Calculated properties

## Cu3Au-type TaIr3, at 4 GPa
LDA results
near-Fermi-level density of states (DOS, window half-width ≈ 0.2 eV): 0.353 states/eV per atom
Fermi velocity averaged over the Fermi surface: 6.353 10⁵ m/s

## 1T-VSe2 (space group P-3m1), +1% uniaxial strain along [0001]
LDA results
near-Fermi-level density of states (DOS, window half-width ≈ 0.2 eV): 0.739 states/eV per atom
Fermi velocity averaged over the Fermi surface: 3.298 10⁵ m/s
max. atomic spin moment ms: 0.000 μB

## Ba2Al4Si3Sn (space group P-4m2)
LDA results
near-Fermi-level density of states (DOS, window half-width ≈ 0.2 eV): 0.374 states/eV per atom

## TiVZn4 (space group F-43m)
PBEsol results
remark: not the ground state
near-Fermi-level density of states (DOS, window half-width ≈ 0.2 eV): 0.959 states/eV per atom
spin polarization near the Fermi level: -52.70 %
max. atomic spin moment ms: 1.657 μB

## Nb6IrAl (space group Pm-3, #200), on the lattice of W6IrAl
PBEsol results
near-Fermi-level density of states (DOS, window half-width ≈ 0.2 eV): 0.874 states/eV per atom

## Nb4MoN5 (space group Amm2)
HISS results
near-Fermi-level density of states (DOS, window half-width ≈ 0.2 eV): 0.224 states/eV per atom

## Y2ZrScP2 (space group Immm, #71), -0.8% biaxial strain in the (001) plane
r2SCAN results
near-Fermi-level density of states (DOS, window half-width ≈ 0.2 eV): 1.033 states/eV per atom
energy difference ΔE with respect to the unstrained lattice: 1.492 meV/atom
mean in-plane stress (negative in compression): -1.476 GPa

## BTe (space group Fmm2, #42), on the lattice of BSe
vdW-DF3-opt1 results
near-Fermi-level density of states (DOS, window half-width ≈ 0.2 eV): 0.133 states/eV per atom

## NbVInC (space group P-3m1)
PBEsol results
near-Fermi-level density of states (DOS, window half-width ≈ 0.2 eV): 0.632 states/eV per atom
G_VRH: 100.4 GPa
E_Hill: 249.0 GPa
elastic modulus C11: 284.3 GPa
elastic modulus C12: 68.71 GPa
elastic modulus C13: 114.6 GPa

## Y2ZrIr3 (space group P-3m1, #164)
HSE06 results
near-Fermi-level density of states (DOS, window half-width ≈ 0.2 eV): 0.515 states/eV per atom

## CrB-type yttrium monosilicide
LDA results
near-Fermi-level density of states (DOS, window half-width ≈ 0.2 eV): 0.534 states/eV per atom
Fermi velocity averaged over the Fermi surface: 4.287 10⁵ m/s

## ScPtCuIn (space group F-43m, #216)
PBEsol results
near-Fermi-level density of states (DOS, window half-width ≈ 0.2 eV): 0.509 states/eV per atom
Fermi velocity averaged over the Fermi surface: 5.640 10⁵ m/s
G_VRH: 38.87 GPa
E_Hill: 106.5 GPa
elastic modulus C11: 155.9 GPa
elastic modulus C12: 125.9 GPa

## ZrTaNb2 (space group Fm-3m, #225)
revTPSS results
near-Fermi-level density of states (DOS, window half-width ≈ 0.2 eV): 1.706 states/eV per atom
Fermi velocity averaged over the Fermi surface: 4.418 10⁵ m/s

## Nb3Ru (space group P4/mmm, #123)
LDA results
near-Fermi-level density of states (DOS, window half-width ≈ 0.2 eV): 0.693 states/eV per atom
Fermi velocity averaged over the Fermi surface: 4.512 10⁵ m/s

## Cr6O (space group P-31m, #162)
HSE06 results
near-Fermi-level density of states (DOS, window half-width ≈ 0.2 eV): 0.374 states/eV per atom

## Pt2CuZn5 (space group I4/mmm, #139)
SG4 results
near-Fermi-level density of states (DOS, window half-width ≈ 0.2 eV): 0.314 states/eV per atom

## TaReSi (space group P-62m, #189)
BLYP results
near-Fermi-level density of states (DOS, window half-width ≈ 0.2 eV): 0.659 states/eV per atom

## HfTiNbN3 (space group I4mm), at 4.5 GPa
LAK results
near-Fermi-level density of states (DOS, window half-width ≈ 0.2 eV): 0.307 states/eV per atom

## Ag4CuGaAs (space group P4/mmm, #123), on the lattice of Pd4CuGaAs
HISS+SOC results
near-Fermi-level density of states (DOS, window half-width ≈ 0.2 eV): 0.233 states/eV per atom

## Sc2SbBi (space group P6_3/mmc, #194), at 1.5 GPa
HSE06 results
near-Fermi-level density of states (DOS, window half-width ≈ 0.2 eV): 0.143 states/eV per atom

## PdPtSi2 (space group Pmc2_1, #26), on the lattice of CoPtSi2
AM05 results
near-Fermi-level density of states (DOS, window half-width ≈ 0.2 eV): 0.252 states/eV per atom

## ScMg2 (space group Cmcm, #63)
SCAN+rVV10 results
near-Fermi-level density of states (DOS, window half-width ≈ 0.2 eV): 0.702 states/eV per atom

## Sc2ZnIn (space group P4/mmm, #123), +6.75% shear strain between [100] and [001]
r2SCAN+SOC results
near-Fermi-level density of states (DOS, window half-width ≈ 0.2 eV): 0.690 states/eV per atom
Fermi velocity averaged over the Fermi surface: 3.133 10⁵ m/s
energy difference ΔE with respect to the unstrained lattice: 21.43 meV/atom
tangential stress: 4.955 GPa

## Ni2Ge (dinickel germanide) (space group Pmmn, #59)
AM05 results
near-Fermi-level density of states (DOS, window half-width ≈ 0.2 eV): 0.459 states/eV per atom